{"compound": "fluorinated wurtzite ZnO(10-10), with 11.9 F per nm²", "system": "surface Zn atom (bonded to 3 F and O, and to Cl of the adsorbate; 1.4 Å below the adsorbate-free surface's top heavy atom; Zn-F 1.94 to 2.03 Å, Zn-O 2.09 Å, Zn-adsorbate Cl 2.45 Å) beside reacted HfCl4 (split into Cl3Hf (on F, O and Zn) and Cl (on Zn)), coverage 0.75 per nm²", "method": "PBEsol ΔSCF on r²SCAN+rVV10 geometries", "remark": "its lab check passed, but had no case like this; the surface is metastable, as it has a lower form; other products may be lower", "Zn 2p3/2 BE shift from the substrate signal [eV]": 0.35}
{"compound": "bare amorphous InGaZnO4", "system": "Zn atom (bonded to 2 Cl, and to 2 O of the surface) of intact adsorbed ZnCl2, coverage 0.86 per nm²", "method": "r²SCAN ΔSCF on r²SCAN+rVV10 geometries", "remark": "not checked against measurements; one small patch, and a learned potential made the glass", "Zn 2p3/2 binding energy shift relative to Zn bonded to 2 Cl in gas-phase ZnCl₂ [eV]": -2.36, "Zn 2p3/2 initial-state shift vs. Zn bound to 2 Cl in ZnCl₂(g) [eV]": -1.08, "final-state component ΔE_final of the Zn 2p3/2 shift from Zn bonded to 2 Cl in ZnCl₂ gas [eV]": -1.28}